Computed values

| Crystal | Space group | Case | Method | Remark | Result |
|---|---|---|---|---|---|
| an extra Rh atom in amorphous As2Se3 | - | charge 0, mean over cells' lowest sites | DD-PBE0 on r²SCAN geometries | not checked against measurements; a learned potential made the glass; the guest binds to a flaw of the glass in some cells | solution energy relative to a free Rh atom -5.43 eV |
| zirconium disilicide | Cmcm | iron incorporated on the silicon sublattice (Fe<sub>Si</sub>), the lowest of the inequivalent sites | optB86b-vdW on r²SCAN geometries | not checked against measurements | solution energy of Fe relative to bulk Fe and bulk Si 1.10 eV |